DFT results

Crystal, Case, Functional, Result
the second transition state in the aqueous cleavage of the Ga-As bond of Ga(OH)2(H2O)-AsH2 (a cluster model of GaAs) by HBr, "3 further explicit waters, etchant at 1 mol/L, its parts already together, a path on which the metal first binds the new group; at this point: H transfer", B3LYP-D4/C-PCM, length of the Ga–As bond to the leaving group 2.441 Å; absolute value of the imaginary frequency 999 cm⁻¹
the first transition state in the aqueous oxidation of the Ga-As bond of Ga(OH)2(H2O)-AsH2 (a cluster model of GaAs) by H2O2, "3 further explicit waters, etchant at 1 mol/L, multistep oxidation; at this point: As-O forms, O-O breaks and 2 H transfers", B3LYP-D4/C-PCM, length of the Ga–As bond to the leaving group 2.434 Å; absolute value of the imaginary frequency 541 cm⁻¹
third transition state in the aqueous oxidation of the Ga-As bond of Ga(OH)2(H2O)-AsH2 (a cluster model of GaAs) by H2O2 with H3O⁺, "3 further explicit waters, etchant at 1 mol/L, its parts already together, multistep oxidation; at this point: Ga-As breaks", B3LYP-D4/C-PCM, length of the Ga–As bond to the leaving group 2.911 Å; absolute value of the imaginary frequency 60 cm⁻¹
TS3 for Ga–As cleavage by H3PO4 in the GaAs cluster model GaCl2(H2O)-AsH2 in aqueous solution, "3 further explicit waters, etchant at 1 mol/L, a path on which the metal first binds the new group; at this point: Ga-As breaks", B3LYP-D4/C-PCM, length of the Ga–As bond to the leaving group 3.067 Å; absolute value of the imaginary frequency 61 cm⁻¹
second transition state in the aqueous oxidation of the Ga-As bond of Ga(OH)2(H2O)-AsH2 (a cluster model of GaAs) by H2O2 with H3O⁺, "3 further explicit waters, etchant at 1 mol/L, its parts already together, multistep oxidation; at this point: 2 H transfers", B3LYP-D4/C-PCM, length of the Ga–As bond to the leaving group 2.456 Å; absolute value of the imaginary frequency 829 cm⁻¹
transition state 2 for aqueous-phase rupture of the Ga–As bond by H₂O in a Ga(OH)2(H2O)-AsH2 cluster representing GaAs, "4 further explicit waters, in pure water, hydrolysis; at this point: Ga-As breaks", B3LYP-D4/C-PCM, length of the Ga–As bond to the leaving group 3.114 Å; absolute value of the imaginary frequency 37 cm⁻¹
first transition state in the aqueous cleavage of the Ga-As bond of Ga(OH)2(H2O)-AsH2 (a cluster model of GaAs) by acid hydrolysis with H3O⁺, "2 further explicit waters, etchant at 1 mol/L, hydrolysis; at this point: 3 H transfers", B3LYP-D4/C-PCM, length of the Ga–As bond to the leaving group 2.425 Å; absolute value of the imaginary frequency 1050 cm⁻¹
the first transition state in the aqueous cleavage of the Ga-As bond of Ga(OH)2(H2O)-AsH2 (a cluster model of GaAs) by H2SO4, "3 further explicit waters, etchant at 1 mol/L, its parts already together, a path on which the metal first binds the new group; at this point: H transfer", B3LYP-D4/C-PCM, length of the Ga–As bond to the leaving group 2.431 Å; absolute value of the imaginary frequency 1005 cm⁻¹
intermediate in the aqueous cleavage of the Ga-As bond of Ga(OH)2(H2O)-AsH2 (a cluster model of GaAs) by water, "1 further explicit water, in pure water, hydrolysis; at this point: with the bond whole and no new group other than water on the metal", B3LYP-D4/C-PCM, length of the Ga–As bond to the leaving group 2.510 Å
the third transition state in the aqueous cleavage of the Ga-As bond of Ga(OH)2(H2O)-AsH2 (a cluster model of GaAs) by H3PO4, "3 further explicit waters, etchant at 1 mol/L, a path on which the metal first binds the new group; at this point: Ga-As breaks", B3LYP-D4/C-PCM, length of the Ga–As bond to the leaving group 2.962 Å; absolute value of the imaginary frequency 36 cm⁻¹
intermediate in the aqueous oxidation of the Ga-As bond of GaCl2(H2O)-AsH2 (a cluster model of GaAs) by H2O2, "3 further explicit waters, etchant at 1 mol/L, multistep oxidation; at this point: with the bond whole and no new group other than water on the metal after the oxidant has split", B3LYP-D4/C-PCM, length of the Ga–As bond to the leaving group 2.505 Å
the first transition state in the aqueous cleavage of the Ga-As bond of GaCl2(H2O)-AsH2 (a cluster model of GaAs) by water, "3 further explicit waters, in pure water, hydrolysis; at this point: H transfer", B3LYP-D4/C-PCM, length of the Ga–As bond to the leaving group 2.436 Å; absolute value of the imaginary frequency 889 cm⁻¹